Formula & Symmetry & System & Functional & Remark & Result \\
\hline
amorphous InGaZnO4 of low density (5.24 g/cm³) & - & In atom (bonded to 4 O; 3.73 Å from the defect) at an O vacancy holding one H (charge +1; as H on metal; the missing O was bonded to 1 In and 2 Zn; nearest metals In at 1.9 Å, Zn at 2.2 Å, Zn at 2.3 Å, Zn at 3.3 Å and In at 4.1 Å) & DFT-r2SCAN & not checked against measurements; a learned potential made the glass; includes a lasting rearrangement of the glass; without the cell's charged background, about 0.2 eV higher per unit of positive charge; with the core hole its sign may differ & initial-state ΔBE(In 1s) vs. the In mean in the defect-free film -0.06 eV; initial-state In 1s core-level binding energy shift relative to the same atom in the defect-free structure -0.05 eV \\
2H-AlN & - & potassium incorporated on the aluminum sublattice (K(Al)), charge -2, no free-carrier scattering, 1e20 defects/cm³, averaged over directions & PBEsol (partly with r2SCAN force constants) + T-matrix and Boltzmann transport & the same calculation in r2SCAN missed its lab check on dopants that give free carriers; the defect's scattering is probably a little low & κ_ph at T = 200 K 153 W/mK; κ_ph at T = 400 K 89.7 W/mK; κ_ph at T = 600 K 65.9 W/mK \\
P substituting for Al at the coincidence interface of Al3Sc(111) with Ti(0001) & - & one solute atom per 0.87 nm², matched at 1:4 surface cells, rotated by 0°, Ti strained by -1.6% and -1.6% & DFT-r2SCAN & not checked against measurements; an idealized interface, with no sites tried inside the Ti; a lower structure may exist; a lower, rearranged form isn't counted; the conductor would break within itself first & free-surface segregation energy from a substitutional site in bulk Al3Sc (negative if bound) (solute on the Ti fracture surface) -1.33 eV \\
aqueous oxidation of the Si-Si bond of Si(OH)3-SiH2BH3⁻ (a cluster model of boron-doped silicon) by H2O2 & - & 3 further explicit waters, etchant at 1 mol/L, multistep oxidation & PBE0-D3(BJ)/SMD//B3LYP-D4 & this method missed its lab check & ΔG(separated reactants → reactant complex) at 25 °C 13.2 kJ/mol; Gibbs activation energy ΔG‡ of TS1 measured from the separate reactants (2 H transfers with formation of the Si-O bond, 25 °C) 89.5 kJ/mol; ΔG(INT) vs. separated reactants (adduct, 25 °C) 90.5 kJ/mol; free energy of the second transition state (formation of the Si-O bond, cleavage of the Si-Si and O-O bonds and 2 hydrogen transfers) with respect to the isolated reactants at 25 °C 108.9 kJ/mol; ΔG_PC relative to isolated reactants (T = 25 °C) -514.5 kJ/mol \\
interstitial O in a non-crystalline In-Ga-Zn mixed oxide (In:Ga:Zn = 1:3:6 by moles of metal) & - & at a site where it rests at charge 0 as a peroxide ion, with O bonded to Ga at 1.88 Å, Zn at 2.04 Å, and O bonded to Ga at 1.99 Å, Zn at 2.00 Å & HSE06 (relaxed in HSE06) & a learned potential made the glass; not checked against measurements, and a related check on crystals missed; one site in one model & charge-state transition level (0/-2) referenced to the VBM 1.55 eV \\
sodium–vanadium neutral-atom pair in isolation & - & lowest electronic state found, relative to the separate atoms & scalar-relativistic Hartree-Fock & not checked against measurements & interaction energy at a separation of 1.6 Å 6.229 eV; interaction energy at a separation of 1.8 Å 3.737 eV; interaction energy at a separation of 2 Å 2.326 eV; interaction energy at a separation of 2.2 Å 1.458 eV; interaction energy at a separation of 2.4 Å 0.940 eV; interaction energy at a separation of 2.6 Å 0.630 eV \\
V-doped polar orthorhombic (Pca2_1) Hf0.5Zr0.5O2 with V on 12.5% of the cation sites and compensating vacancies on 3.12% of the cation sites & - & stress-free, one quasi-random Zr14Hf13V4O64 cell, uniform polarization reversal with oxygen crossing the cation planes, through Pbcm & HSE06 on r2SCAN+rVV10 geometries & not checked against measurements & ferroelectric switching energy barrier 167.4 meV per formula unit \\
Mo(C2H5)F* fragmentation step giving MoF* + C2H5* on an Mo(110) slab & - & - & optB88-vdW//rev-vdW-DF2 & the same calculation in rev-vdW-DF2 missed its lab check & intrinsic activation energy of the surface step, from the adsorbed reactant 0.60 eV \\
hydrogen–helium neutral-atom pair in isolation & - & lowest electronic state found, relative to the separate atoms & scalar-relativistic PBE0 & not checked against measurements & interaction energy at a separation of 0.25 Å 39.17 eV; interaction energy at a separation of 0.3 Å 26.82 eV; interaction energy at a separation of 0.35 Å 19.26 eV; interaction energy at a separation of 0.4 Å 14.44 eV; interaction energy at a separation of 0.45 Å 11.23 eV; interaction energy at a separation of 0.5 Å 8.999 eV \\
amorphous Al2O3 surface with an OH density of 7.2 nm⁻² & - & reaction O-H* + butanal → O-(butanal·H)*, 1.11 nm² cell & HSE06-D3(BJ)//r2SCAN+rVV10 & r2SCAN+rVV10 missed its lab check on barriers; one patch of a glass that a learned potential made; other bonds change too; the slab has a lower form & TS energy relative to separated reactants -0.13 eV \\
the gas-phase dissociation Zr(SH)4 → Zr(SH)3 + SH & - & - & B2GP-PLYP-D3(BJ)//ωB97X-D3(BJ) & not checked against measurements & BDE at 0 K 3.92 eV \\
O interstitial in amorphous In-Ga-O (In:Ga = 2:1) & - & at a site where it rests at charge 0 as a peroxide ion, with O bonded to In at 2.14 Å, In at 2.15 Å, and O bonded to In at 2.27 Å, In at 2.28 Å, In at 2.63 Å & HSE06 (relaxed in HSE06) & a learned potential made the glass; not checked against measurements, and a related check on crystals missed; one site in one model; includes a lasting rearrangement of the glass; a lower form of another sort isn't counted & effective electron correlation energy (U) -1.47 eV \\
Rh adatom on O-covered Rh(111) (θ = 0.25 ML) & - & - & DFT-PBEsol & the added element's arrangement is assumed & shortest distance to an O atom at the transition state of the lowest-barrier hop 1.85 Å; z_TS − z_top(clean) for the lowest-barrier hop 0.70 Å; net Bader charge at the saddle point of the lowest-energy hopping path 0.39 e; unsigned Hirshfeld spin moment of the adatom in the transition state for the easiest hop 0.00 Bohr magnetons \\
amorphous mixed oxide of indium, gallium and zinc in the atomic proportions 3:1:1 & - & O atom (bonded to 2 In and 1 Zn; 2.73 Å from the defect) at an O vacancy holding two H (charge +2; as one H on metal and a hydroxyl; the missing O was bonded to 2 In and 2 Zn; nearest metals In at 2.0 Å, Zn at 2.2 Å, In at 2.4 Å, Zn at 2.7 Å and Zn at 3.1 Å) & HSE06 on r2SCAN geometries & such values missed their lab check; a learned potential made the glass & ¹⁷O quadrupolar coupling constant C_Q -3.11 MHz \\
bare RuAl(110) & - & Cl atom (in ClSi; bonded to Si) of reacted SiH2Cl2 (split into ClSi (on Ru), 2 × H (on Ru) and Cl (on Al and Ru)), coverage 1.00 per nm² & r2SCAN ΔSCF on r2SCAN+rVV10 geometries & not checked against measurements; other products may be lower & ΔE_B(Cl 2p3/2) relative to Si-bonded Cl in SiH2Cl2 gas with the surface's pre-adsorption work function added -2.55 eV; Cl 2p3/2 CLS in the initial-state approximation, relative to Cl bonded to Si in gas-phase SiH2Cl2, after addition of the adsorbate-free slab's work function 0.11 eV; Cl 2p3/2 core-level shift minus its initial-state part, both relative to Cl bonded to Si in gas-phase SiH2Cl2 and with the adsorbate-free surface work function added -2.66 eV \\
gas-phase reaction TeH(NEtMe) → TeH(NHMe) + C2H4 & - & - & PBE0-D3(BJ) & not checked against measurements & enthalpy of activation at 298 K (one step) 251.3 kJ/mol; activation entropy ΔS‡ at T = 298 K and p = 1 bar for a single step 3 J/(mol K) \\
the reaction NH3* → NH2* + H* on Ru(0001) precovered with 5.9 NH per nm² & - & 1.02 nm² cell & optB88-vdW//rev-vdW-DF2 & the same calculation in rev-vdW-DF2 missed its lab check on clean surfaces' barriers & intrinsic activation energy of the surface step, from the adsorbed reactant 1.21 eV; change in apparent activation energy relative to the clean surface, both measured from the gas phase 0.18 eV \\
CH3CCHC(CH2)O adsorbed on NiSi(111) exposing both Ni and Si atoms & - & - & r2SCAN+rVV10//rev-vdW-DF2 & the same calculation in rev-vdW-DF2 missed its lab check & formation energy taking CH4(g), H2O(g) and H2(g) as reference states 4.46 eV \\
LaRe2Si2 & Imma, #74 & r2SCAN structure, axes a < b < c & LAK & - & product of bulk resistivity and electron mean free path for current along a, with constant mean free path 21.1 ×10⁻¹⁶ Ω m²; resistivity–mean free path product for transport along b, constant-λ approximation 29.1 ×10⁻¹⁶ Ω m²; ρ₀λ product along c (constant mean free path approximation) 114 ×10⁻¹⁶ Ω m²; ρλ product (constant mean free path, from the direction-averaged conductivity) 33.2 ×10⁻¹⁶ Ω m² \\
the reaction Mo(NH2)I2* → MoI2* + NH2* on Mo/N-terminated β-Mo2N(001) & - & - & rev-vdW-DF2 & this method missed its lab check; the program warned about an electronic state; the barrier may be far too high, as the path may not begin at the reactant's lowest pose & intrinsic activation energy of the surface step, from the adsorbed reactant 0.87 eV \\
solid HfO2 & P21/c & etch reaction HfO2(s) + 4 iPrOH(g) → Hf(OiPr)4(g) + 2 H2O(g) & r2SCAN+rVV10 & - & energy of the overall reaction per atom removed 1.79 eV \\
dissociative (e,2e) ionization of gas-phase W(CO)(N2) to N2⁺ and neutral W(CO) & - & - & B2GP-PLYP-D3(BJ)//ωB97X-D3(BJ) & not checked against measurements; a ground state's spin is unsure & thermodynamic threshold energy at 0 K 16.42 eV \\
additional H atom in a-Cu50Zr50 & - & mean over cells, most stable site half filled in equilibrium with ideal H2 gas & DFT-r2SCAN & this method missed its lab check on diffusion barriers; a learned potential made the glass & decimal logarithm of the gas-phase pressure in bar at 25 °C -24.1; decimal logarithm of the gas-phase pressure in bar at 100 °C -17.9; decimal logarithm of the gas-phase pressure in bar at 400 °C -6.7 \\
hydroxylated wurtzite ZnO(0001) (5.6 bridging OH/nm²) & - & surface Zn atom (bonded to 4 O; 1.2 Å below the adsorbate-free surface's top heavy atom; one of 3 alike) beside the adsorbed product of the step O-H* + InMe3 → O-InMe2* + CH4, coverage 0.92 per nm² & PBEsol ΔSCF on r2SCAN+rVV10 geometries & its lab check passed, but had no case like this; the slab has an unscreened polarization field; the slab's own field lowers the top's lines by roughly 0.2 eV against the substrate's; its calibration, in a metal, may not carry over; the product may have lower forms & binding energy E_b of the zinc 2p3/2 level with respect to the vacuum level of the surface without adsorbates (calibrated to one measured line) 1024.59 eV \\